Calculated properties

[r2SCAN] Sc2FePt, (110) film, about 11 Å thick (remark: doubtful: the cells may differ in a second way, such as a distortion that only some of them made, so their differences needn't come from the stated change): workfunction = 3.63 eV
[HSE06] brownmillerite Sr2MnGaO5, neutral Ga self-interstitial (Ga(i)), 36-atom supercell: density of states N(E) averaged over approximately EF ± 0.4 eV = 0.030 states/eV per atom, DOS spin polarization near EF = 100 %, net magnetic moment of the simulation cell (spin only) = 17 Bohr magnetons, largest atomic spin magnetic moment = 3.717 Bohr magnetons